With r²SCAN, we obtain for Mo2FeGaN (P4/mmm, #123) a ρλ along the worst axis of 20.6 ×10⁻¹⁶ Ω m² and a spin polarization of the current of 9 %.
Calculations on CaIr6Si4 (P-6m2, #187) with r²SCAN yield a ρλ along the worst axis of 22.7 ×10⁻¹⁶ Ω m².
With r²SCAN, we obtain for ScNi5Sb (P4/mmm) a ρλ along the worst axis of 43.5 ×10⁻¹⁶ Ω m².
Calculations on Pd3CuTe (P2_1/m, #11) with r²SCAN yield a ρλ along the worst axis of 24.1 ×10⁻¹⁶ Ω m².